At the DFT-r2SCAN level, La3Ni4Ga2 (space group C2/m, no. 12) (+1.6% (100) biaxial strain) shows a lattice constant a of 10.05 angstrom, a lattice constant b of 4.285 angstrom, a cell length c of 8.341 angstrom, a crystal density of 7.405 g cm⁻³, a mean distance to the closest neighbouring atom of 2.615 angstrom and a shortest center-to-vertex distance in the Ni coordination polyhedron of 2.446 angstrom.

According to PET-MAD-S 1.6 (machine-learned potential), RbZn2Br5 (space group C2, no. 5) (remark: without LO-TO splitting) has a highest optical phonon frequency at Γ of 257 cm⁻¹.

According to DFT-r2SCAN, LaCu3O4 (space group Pm-3n) (at 8 GPa) has an average volume per atom of 11.3 Å³/atom.

According to rMS-RPBEl, Ti2Al2WRu3 (space group P4mm, no. 99) has a formation energy from the elements of -0.53 eV per atom.

At the DFT-r2SCAN level, VCuAl (space group P4/nmm, no. 129) (-1% (100) biaxial strain) shows an average volume per atom of 13.1 Å³/atom.

According to DFT-r2SCAN, TaAlRu (space group Pmma) has a Debye temperature (elastic) of 360.0 K.

According to HSE12, Co4FePtNi12 (space group P-1, no. 2) (ε_[100] = -1%, uniaxial) has a net magnetization of 1.21 μB/atom.

According to PET-OMAD-S (machine-learned potential), AlAu3O6 (space group C2/m, no. 12) (ε_[010] = -1%, uniaxial) has an average volume per atom of 12.1 Å³/atom.